{"formula": "amorphous Ga-Zn oxide (Ga:Zn = 1:2)", "case": "Zn atom (bonded to 4 O; 3.31 Å from the defect) at an O vacancy (charge 0; the missing O was bonded to 1 Ga and 3 Zn; nearest metals Ga at 1.4 Å, Zn at 1.6 Å, Zn at 2.2 Å, Zn at 2.3 Å and Zn at 3.2 Å)", "xc": "LAK on r2SCAN geometries", "remark": "such values missed their lab check; a learned potential made the glass; the sign means little, as η is near 1", "quadrupole coupling C_Q of ⁶⁷Zn [MHz]": -31.8}
{"formula": "near-interface N_O in the SiO2/Si3N4 system", "case": "within a-SiO2, 1.4 Å beyond interface 2, first shell of 2 Si", "xc": "r2SCAN", "remark": "one site in one model; shallow levels aren't counted", "stable charge with the Fermi level at the VBM of amorphous Si3N4 [e]": 0.00, "stable charge with the Fermi level at the CBM of amorphous Si3N4 [e]": -1}
{"formula": "ordered Hf0.5Zr0.5O2", "sg": "No. 7", "case": "Y substitutional on Zr, polar orthorhombic phase, Hf and Zr in alternate (001) planes, charge +1, spin 1, about C1 symmetry, nucleus: Hf with 7 O at 2.05 to 2.22 Å, 3.69 Å from the atom with the most spin", "xc": "HSE06", "remark": "a lower, rearranged state exists; the isotropic part lacks core polarization", "isotropic ¹⁷⁷Hf hyperfine coupling a [MHz]": -11.1, "axial ¹⁷⁷Hf hyperfine coupling b (A∥ = a + 2b) [MHz]": 0.35}
{"formula": "beta-trisilicon tetranitride", "case": "pair made of a Mg substitutional on Si and a P substitutional on Si, charge +1, spin 1, about C1 symmetry, nucleus: N with 2 Si at 1.72 to 1.74 Å and 1 Mg at 1.98 Å, 3.17 Å from the atom with the most spin", "xc": "HSE06", "principal ¹⁴N hyperfine value (smallest in size) [MHz]": -6.38, "principal ¹⁴N hyperfine value (middle in size) [MHz]": -6.78, "principal ¹⁴N hyperfine value (largest in size) [MHz]": 43.7, "core-polarization part of the isotropic ¹⁴N hyperfine coupling [MHz]": -16.6}
{"formula": "GaF3(01-12) (6-fold coordinated site)", "case": "reaction Ga(C2H5)2* + F* + Zn(C2H5)2(g) → Ga(C2H5)3* + ZnF(C2H5)(g) at a top Ga atom (originally bonded to 6 F), in-plane supercell area: 2.01 nm2", "xc": "HSE06-D3(BJ)//r2SCAN+rVV10", "remark": "not checked against measurements; a state may be metastable", "reaction energy of the ligand's uptake [eV]": -0.08}
{"formula": "oxygen interstitial in low-density a-InGaZnO4 with a density of 4.75 g cm⁻³", "case": "at a site where it rests at charge 0 as a peroxide ion, with O bonded to Ga at 1.90 Å, In at 2.28 Å, and O bonded to Zn at 2.15 Å, In at 2.25 Å, In at 2.26 Å, Fermi level at the conduction band minimum, against ½O2", "xc": "HISS", "remark": "a learned potential made the glass; not checked against measurements, and a related check on crystals missed; one site in one model; includes a lasting rearrangement of the glass", "formation energy (charge -2) [eV]": -2.40}
{"formula": "bare Ru(0001)", "case": "band of the Ru-C stretch of C bonded to O and Ru (one mode per cell) at the reacting site after the step Ni(CO)4 → Ni(CO)3* + CO*, 1.0 nm² cell", "xc": "r2SCAN+rVV10", "remark": "the product may have lower forms", "mean length of the stretching bonds [Å]": 1.885, "Cartesian force constant between the bond's two atoms (along the bond) [eV/Å²]": 11.1}
{"formula": "cubic molybdenum", "sg": "No. 229", "case": "cleavage along a (100) plane doped with Zr at Mo sites, Zr areal density 2.52 nm⁻², i.e. 1 per 4 in-plane primitive cells, uncharged cell, interlayer spacing 1.58 Å at the cut", "xc": "r2SCAN", "remark": "r2SCAN probably overstates the clean faces' magnetism", "rigid separation energy (at a rigid opening of 0.25 Å) [J/m²]": 0.422, "rigid separation energy (at a rigid opening of 0.45 Å) [J/m²]": 1.106, "rigid separation energy (at a rigid opening of 0.65 Å) [J/m²]": 1.891, "rigid separation energy (at a rigid opening of 0.9 Å) [J/m²]": 2.856, "rigid separation energy (at a rigid opening of 1.4 Å) [J/m²]": 4.431, "rigid separation energy (at a rigid opening of 2.2 Å) [J/m²]": 5.921}
{"formula": "Al,Nb-codoped polar orthorhombic HfO2 (Pca2₁) with 6.25% Al and 6.25% Nb on the cation sites", "case": "0% biaxial strain relative to the polar phase's (001) plane, lowest-energy orientation for this phase, one Hf28Al2Nb2O64 SQS cell", "xc": "LDA", "remark": "not checked against measurements", "shortest edge of the pseudocubic cell [Å]": 4.941, "middle edge of the pseudocubic cell [Å]": 4.976, "longest edge of the pseudocubic cell [Å]": 5.179}
{"formula": "amorphous In-Ga oxide (In:Ga = 1:2)", "case": "O atom (bonded to 2 In and 2 Ga at 1.93 to 2.21 Å), defect-free, quenched sample 8", "xc": "HSE06 on r2SCAN geometries", "remark": "such values missed their lab check; a learned potential made the glass", "quadrupole coupling C_Q of ¹⁷O [MHz]": 1.39}
{"formula": "H transfer to the surface (SiH3N(CH3)2* → SiH2N(CH3)2* + H*) on the Si-terminated TaSi2(10-12) slab with a preadsorbed F layer of 15.7 atoms nm⁻²", "case": "periodic surface cell of 1.53 square nanometres", "xc": "rev-vdW-DF2", "remark": "this method missed its lab check on clean surfaces' barriers; the layer has a lower arrangement that the search missed; the barrier may be too high, as the path starts above the reactants' lowest state; the surface itself rearranges; counts from the reactant's rearranged layer; the top may be too high, as its layer is in a higher form than the reactant's; the search may have missed a lower arrangement of the layer; may include a further rebuilding of the surface; any barrier to entering the layer is left out", "energy of the transition state relative to the gas-phase reactant [eV]": 0.09}
{"formula": "hydroxylated α-cristobalite SiO2(101) (single silanols, 4.9 OH/nm²)", "case": "reaction O-Si(SiCl3)Cl2* + H2O + NH3 → O-Si(SiCl3)Cl(OH)* + NH3·HCl (co-reactant's ligand exchange; following O-H* + Si2Cl6 → O-Si(SiCl3)Cl2* + HCl; the grafted Si is bonded to one O of the surface; SiCl3 = trichlorosilyl), computational cell spanning 1.63 nm^2", "xc": "r2SCAN+rVV10", "remark": "this method missed its lab check on barriers", "activation barrier (from the adsorbed state) [eV]": 0.20, "transition-state energy (relative to the separated reactants) [eV]": -1.12, "reverse barrier (from the adsorbed products) [eV]": 1.19}
{"formula": "a free-standing (001) film of 2 cation layers cut from polar orthorhombic (Pca21) HfO2", "case": "polar axis c, with 2 H2O taken up on each face per 26 Å² cell", "xc": "LDA on r2SCAN+rVV10 geometries", "remark": "not checked against measurements; it may have no barrier to the lower form; sensitive to the arrangement of H; only metastable", "vacuum level at the polarization's positive face minus that at its negative face [eV]": -0.31}
{"formula": "cubic wolfram", "sg": "No. 229", "case": "vacancy-assisted Ir migration, substitutional on the W site, paired with V_W", "xc": "RPBE on r2SCAN geometries", "remark": "not checked against measurements", "migration barrier (in all three dimensions) [eV]": 1.61, "top of the highest hop in which the guest moves (above the lowest guest-vacancy pair) [eV]": 1.13, "solute-vacancy binding energy (positive if they attract) [eV]": 0.70}
{"formula": "aqueous Si-O scission with H3PO4 as the etching species (Si(OSiH3)2(OCH3)-OSiH3 cluster for SiO2)", "case": "3 additional explicit water molecules, 1 M etchant, associative mechanism", "xc": "ωB97M-V/SMD//B3LYP-D4", "remark": "this method missed its lab check", "electronic energy of the reactant complex relative to the separated reactants [kJ/mol]": -46.8, "electronic energy of the first transition state relative to the separated reactants (Si-O forms) [kJ/mol]": -23.2, "electronic energy of the first intermediate relative to the separated reactants (adduct) [kJ/mol]": -26.8, "electronic energy of the second transition state relative to the separated reactants (H transfer) [kJ/mol]": 6.2, "electronic energy of the second intermediate relative to the separated reactants (adduct) [kJ/mol]": -4.6, "electronic energy of the third intermediate relative to the separated reactants (adduct) [kJ/mol]": -8.5}
{"formula": "wurtzite GaN", "sg": "P63mc", "case": "B on Ga's site next to interstitial Ga, in its lowest form at each charge", "xc": "HSE06", "remark": "a charge isn't stable at this strain; not checked against measurements", "change in formation energy at +2% biaxial strain in the (001) plane (charge 0) [meV]": -574}